[rVV10] Zr3S4Te2 in P3m1, trigonal, neutral missing Zr atom (site 3 of 3), 36-atom supercell (remark: doubtful: the cell, or its vacuum, may be too small for this result): density of states within about 0.4 eV of the Fermi level = 0.289 states/eV per atom
[r²SCAN+SOC] PtPdIn in C2/m, neutral Pt-on-Pd antisite, 36-atom cell: density of states within about 0.4 eV of the Fermi level = 0.360 states/eV per atom
[r²SCAN+D3(BJ)] V2Se3 in C2/m, monoclinic: density of states within about 0.4 eV of the Fermi level = 0.463 states/eV per atom
[DFT-PBEsol] CoCu2Sr2O2S2 in I4/mmm, tetragonal, Ni substituting for Cu, 1/8 substitution: density of states within about 0.4 eV of the Fermi level = 0.488 states/eV per atom, spin polarisation near the Fermi level = -63.97 %, net spin moment of the cell = 9.255 μB, largest spin moment on one atom = 1.774 μB
[DFT (LDA)] Al3NiFe2U3 in P-62m, hexagonal: density of states within about 0.4 eV of the Fermi level = 1.756 states/eV per atom, spin polarisation near the Fermi level = 33.63 %, largest spin moment on one atom = 0.978 μB
[DFT-PBEsol] AlMn5Ta4 in P4/mmm, tetragonal, neutral missing Ta atom (8-fold site), 40-atom supercell: density of states within about 0.4 eV of the Fermi level = 0.856 states/eV per atom, spin polarisation near the Fermi level = -44.44 %, net spin moment of the cell = 10.34 μB, largest spin moment on one atom = 1.078 μB
[hybrid DFT (HSE06)] YSrO in P-1, triclinic, neutral missing Sr atom (12-fold site), 36-atom supercell: density of states within about 0.4 eV of the Fermi level = 0.584 states/eV per atom
[DFT-PBEsol] In2FeY6 in P-62m, hexagonal, neutral missing In atom, 27-atom supercell: density of states within about 0.4 eV of the Fermi level = 1.179 states/eV per atom, net spin moment of the cell = 0.000 μB, largest spin moment on one atom = 0.000 μB
[r²SCAN+SOC] TaZr7C4N4 in Pm, monoclinic: density of states within about 0.4 eV of the Fermi level = 0.293 states/eV per atom
[optB88-vdW] gold, substitutional Ca atom, 6.25% Ca doping: density of states within about 0.4 eV of the Fermi level = 0.299 states/eV per atom
[DFT-PBEsol] AuSn4Sb3 in Pmn21, neutral Au-on-Sn antisite (site 1 of 3), 32-atom cell: density of states within about 0.4 eV of the Fermi level = 0.254 states/eV per atom
[DFT-PBEsol] C14 Laves phase BaNa2 in P6_3/mmc, hexagonal: density of states within about 0.4 eV of the Fermi level = 0.823 states/eV per atom
[BLYP] Co7Pd4Ni5 in Pmm2: density of states within about 0.4 eV of the Fermi level = 1.167 states/eV per atom, spin polarisation near the Fermi level = -70.30 %, largest spin moment on one atom = 1.787 μB
[hybrid DFT (HSE06)] MoHfN2 in P312, trigonal: density of states within about 0.4 eV of the Fermi level = 0.250 states/eV per atom
[DFT (LDA)] Mg6Y6Rh2Ag2ZnAu in P-6: density of states within about 0.4 eV of the Fermi level = 0.757 states/eV per atom
[r²SCAN+rVV10] NiCo3Ti2Si4 in C222, orthorhombic: density of states within about 0.4 eV of the Fermi level = 0.600 states/eV per atom